Compound & Symmetry & Method & Result \\
\hline
Ni$_{5}$Be$_{3}$Si$_{4}$ (nickel beryllium silicide) & R$\bar{3}$m & DFT (r2SCAN) & mass density 5.57 g/cc; decomposition energy ΔE$_{d}$ (compound minus competing phases) 10 meV per atom; cohesive energy 4.90 eV atom⁻¹; density of states at the Fermi level 0.28 per eV per atom \\
NASICON-type RbTi$_{2}$(PO$_{4}$)$_{3}$ & - & the Bethe-Salpeter equation (on r²SCAN's bands, from G0W0's gap) & calculated E$_{opt}$ (lowest bright exciton, QP gap from G0W0) 4.30 eV \\
trigonal Bi2InPSe3 & P3m1, No. 156 & rev-vdW-DF2 & net spin moment 0.00 μB per atom \\
HgZnVO$_{4}$(OH) & Pnma & r²SCAN+rVV10 & mass density 6.39 g/cc; decomposition energy ΔE$_{d}$ (compound minus competing phases) -18 meV per atom; cohesive energy 4.35 eV atom⁻¹ \\